Computed values

Q: What does r²SCAN+rVV10 give for Ba3Fe3Se7 (P63mc)?
A: The average Bader volume per Ba atom is 27.7 Å^3, the average Bader volume per Fe atom is 12.6 Å^3 and the average Bader volume per Se atom is 36.1 Å^3.

Task: estimate the DFT-r2SCAN result for monoclinic Pt₈Cu₂Sb (C2/m).
Answer: average Bader volume per Pt atom 16.4 Å^3, average Bader volume per Cu atom 10.3 Å^3 and average Bader volume per Sb atom 14.5 Å^3

Q: What does DFT-r2SCAN give for tetragonal HfZrO₄ (I4₁md)?
A: The average Bader volume per Hf atom is 10.0 Å^3, the average Bader volume per Zr atom is 10.1 Å^3 and the average Bader volume per O atom is 14.0 Å^3.

Task: estimate the DFT-r2SCAN result for tetragonal Sc₆NiCu (I4/mmm).
Answer: average Bader volume per Sc atom 19.1 Å^3, average Bader volume per Ni atom 26.6 Å^3 and average Bader volume per Cu atom 25.5 Å^3

Task: estimate the r²SCAN+rVV10 result for La2Pd2Te (P4/mbm).
Answer: average Bader volume per La atom 21.8 Å^3, average Bader volume per Pd atom 23.4 Å^3 and average Bader volume per Te atom 32.7 Å^3

Q: What does DFT-r2SCAN give for orthorhombic Ho₅Ni₂In₄ (Pbam)?
A: The average Bader volume per Ho atom is 18.0 Å^3, the average Bader volume per Ni atom is 20.6 Å^3 and the average Bader volume per In atom is 29.8 Å^3.

Q: What does DFT-r2SCAN give for tetragonal SrCa₂YPd (P4/mmm)?
A: The average Bader volume per Sr atom is 34.5 Å^3, the average Bader volume per Ca atom is 20.2 Å^3, the average Bader volume per Y atom is 46.8 Å^3 and the average Bader volume per Pd atom is 61.9 Å^3.

Q: What does DFT-r2SCAN give for monoclinic Na₃Ca₂TcO₆ (C2/m)?
A: The average Bader volume per Na atom is 8.3 Å^3, the average Bader volume per Ca atom is 11.4 Å^3, the average Bader volume per Tc atom is 10.1 Å^3 and the average Bader volume per O atom is 15.5 Å^3.

Q: What does DFT-r2SCAN give for tetragonal Sr₂RhN₂ (I4/mmm)?
A: The average Bader volume per Sr atom is 18.0 Å^3, the average Bader volume per Rh atom is 24.1 Å^3 and the average Bader volume per N atom is 17.4 Å^3.

Q: What does r²SCAN+rVV10 give for LiRhCl4 (P2/m)?
A: The average Bader volume per Li atom is 3.4 Å^3, the average Bader volume per Rh atom is 13.3 Å^3 and the average Bader volume per Cl atom is 25.8 Å^3.

Q: What does DFT-r2SCAN give for monoclinic MgAu₈In₂ (C2/m)?
A: The average Bader volume per Mg atom is 5.6 Å^3, the average Bader volume per Au atom is 20.4 Å^3 and the average Bader volume per In atom is 16.1 Å^3.

Q: What does DFT-r2SCAN give for tetragonal Ti₅NbSn₂ (P-4m2)?
A: The average Bader volume per Ti atom is 13.9 Å^3, the average Bader volume per Nb atom is 21.5 Å^3 and the average Bader volume per Sn atom is 27.5 Å^3.

Q: What does DFT-r2SCAN give for tetragonal Ba₂Au₃In₄Sn (P-4m2)?
A: The average Bader volume per Ba atom is 27.9 Å^3, the average Bader volume per Au atom is 30.2 Å^3, the average Bader volume per In atom is 23.8 Å^3 and the average Bader volume per Sn atom is 29.1 Å^3.

Q: What does DFT-r2SCAN give for rhombohedral BaNiIr₂ (R-3m)?
A: The average Bader volume per Ba atom is 28.7 Å^3, the average Bader volume per Ni atom is 16.3 Å^3 and the average Bader volume per Ir atom is 23.4 Å^3.

Q: What does r²SCAN+U give for monoclinic Ba₂Fe₂Ti₄O₁₃ (C2/m)?
A: The average Bader volume per Ba atom is 23.6 Å^3, the average Bader volume per Fe atom is 7.6 Å^3, the average Bader volume per Ti atom is 7.0 Å^3 and the average Bader volume per O atom is 13.6 Å^3.

Task: estimate the r²SCAN+U result for trigonal CsKPuF₆ (P-31c).
Answer: average Bader volume per Cs atom 38.3 Å^3, average Bader volume per K atom 20.1 Å^3, average Bader volume per Pu atom 16.7 Å^3 and average Bader volume per F atom 18.8 Å^3

Task: estimate the DFT-r2SCAN result for hexagonal Ti₃RhC₂ (P6₃/mmc).
Answer: average Bader volume per Ti atom 8.5 Å^3, average Bader volume per Rh atom 20.7 Å^3 and average Bader volume per C atom 12.5 Å^3

Task: estimate the DFT-r2SCAN result for triclinic Ba₁₃Mg₂ (P-1).
Answer: average Bader volume per Ba atom 59.4 Å^3 and average Bader volume per Mg atom 67.9 Å^3

Q: What does r²SCAN+rVV10 give for monoclinic Rb₂TiPoSe₂ (C2/m)?
A: The average Bader volume per Rb atom is 30.6 Å^3, the average Bader volume per Ti atom is 11.9 Å^3, the average Bader volume per Po atom is 59.5 Å^3 and the average Bader volume per Se atom is 45.2 Å^3.

Task: estimate the r²SCAN+rVV10 result for cubic MgCd₃S₄ (P-43m).
Answer: average Bader volume per Mg atom 6.4 Å^3, average Bader volume per Cd atom 20.4 Å^3 and average Bader volume per S atom 31.8 Å^3

Q: What does DFT-r2SCAN give for trigonal CaY₂S₃ (P-3m1)?
A: The average Bader volume per Ca atom is 13.1 Å^3, the average Bader volume per Y atom is 15.4 Å^3 and the average Bader volume per S atom is 28.7 Å^3.

Q: What does r²SCAN+U give for monoclinic AlW₂MoO₈ (P2/c)?
A: The average Bader volume per Al atom is 3.4 Å^3, the average Bader volume per W atom is 9.8 Å^3, the average Bader volume per Mo atom is 12.1 Å^3 and the average Bader volume per O atom is 11.9 Å^3.

Q: What does DFT-r2SCAN give for tetragonal Ta₂MnPd₉ (P4/mmm)?
A: The average Bader volume per Ta atom is 12.9 Å^3, the average Bader volume per Mn atom is 11.4 Å^3 and the average Bader volume per Pd atom is 16.1 Å^3.

Task: estimate the DFT-r2SCAN result for rhombohedral KAc(SeO₃)₂ (R-3).
Answer: average Bader volume per K atom 19.4 Å^3, average Bader volume per Ac atom 23.5 Å^3, average Bader volume per Se atom 15.8 Å^3 and average Bader volume per O atom 18.1 Å^3